{"compound": "SiO2 (amorphous, 4.1 surface OH per nm²)", "system": "N atom (in a molecule with no bond to the surface; bonded to 2 C; accepting an H bond from O) of intact adsorbed pyridine, adsorbed at an areal density of 0.69/nm²", "method": "HSE06 ΔSCF on r2SCAN+rVV10 geometries", "remark": "its lab check passed, but had no case like this; one small patch, and a learned potential made the glass; the surface is metastable, as it has a lower form", "N 1s core ionization energy (relative to the vacuum level of the surface with no adsorbate, calibrated using one experimental peak) [eV]": 405.02}
{"compound": "a-InGaZnO4 at a low density of 5.53 g/cm³", "system": "O atom (bonded to 1 In and 2 Ga; 2.51 Å from the defect) at an O vacancy holding one H (charge +1; as H on metal; the missing O was bonded to 1 In, 2 Ga and 1 Zn; nearest metals Ga at 1.7 Å, In at 2.5 Å, Ga at 2.6 Å, Zn at 2.7 Å and Ga at 3.4 Å)", "method": "r²SCAN", "remark": "such values missed their lab check; a learned potential made the glass", "NQCC C_Q for ¹⁷O [MHz]": 5.62, "asymmetry parameter of the nuclear quadrupole interaction": 0.23}